{"formula": "Al(N(CH3)2)2I adsorbed on Al/Cu-terminated η2-CuAl(001) (axes b < c < a)", "xc": "r2SCAN+rVV10//rev-vdW-DF2", "remark": "the same calculation in rev-vdW-DF2 missed its lab check on binding energies", "harmonic free energy of adsorption at 10 Pa (200 °C) [eV]": -1.75, "harmonic free energy of adsorption at 10 Pa (300 °C) [eV]": -1.42, "harmonic free energy of adsorption at 10 Pa (400 °C) [eV]": -1.09}